First-principles data

Pt₃NiW (Cm) | EAM (force field) | modulus of rigidity (Hill average) 45.52 GPa | VRH Young's modulus 128.2 GPa | highest Γ-point phonon frequency of the simulation cell 202.7 1/cm | isotropic Poisson ratio (VRH) 0.409 | longitudinal wave velocity of the polycrystalline aggregate 3.961 km/s | isotropic aggregate V_S 1.556 km/s
NaZrPO5 (C2/c) | HSE06+BSE | exciton binding energy (lowest direct state) 1.642 eV | E_X (lowest bright state) 4.626 eV | refractive index n at 589 nm with electron-hole interaction 1.865
KC2O2 (C2/m) | PBEsol (remark: without LO-TO splitting) | highest phonon wavenumber at q = 0 (without LO–TO splitting) 1797 1/cm
RaAu2Cl6 (Immm) | r²SCAN | K_0 31 GPa
Al₂Ta₂Ti (P4/mbm) | mBEEF | V/N 16.4 A^3/atom
Tl₂KBr₃ (Immm) | DSH | calculated electronic band gap 4.60 eV
Cu₃Pt₂Co (Cmcm) | EAM (force field) | K_0 181 GPa
RbNaSeO₄ (I-4) | SevenNet-l3i5 (machine-learned potential) | elastic stiffness coefficient c11 35.72 GPa | elastic stiffness coefficient c12 17.32 GPa | elastic stiffness coefficient c13 17.42 GPa | elastic stiffness coefficient c33 22.98 GPa | elastic stiffness coefficient c44 -5.44 GPa
CuNi₇ (Fm-3m) | HSE06 | heat of formation -0.01 eV per atom
PbSi₅C₂ (Amm2) | LDA (remark: doubtful: it includes the strain energy of another functional's geometry) | heat of formation 0.46 eV per atom
PbSnSeS (Pmm2), +3% biaxial strain in the (100) plane | BEEF-vdW | lowest optical-branch frequency at the BZ center (negative for an imaginary mode) -107.7 1/cm
Cd₂Be₂S₃Te (R3m) | PET-OMat-S (machine-learned potential) | modulus of rigidity (Hill average) 22.12 GPa | VRH Young's modulus 58.88 GPa | elastic stiffness coefficient c11 81.60 GPa | elastic stiffness coefficient c12 43.56 GPa | elastic stiffness coefficient c13 37.97 GPa | elastic stiffness coefficient c33 126.4 GPa
Mg₂BC₂ (I4/mmm) | r²SCAN | V/N 11.5 A^3/atom
SnTi₂Sr₃O₉ (P-3m1), -1.2% uniaxial strain along [11-20] | r²SCAN (remark: without LO-TO splitting) | highest phonon wavenumber at q = 0 (without LO–TO splitting) 844 1/cm
MnFeInGa (Pmmm) | optB88-vdW | heat of formation 0.16 eV per atom
TaSiGe (P3₂12) | LAK | V/N 15.6 A^3/atom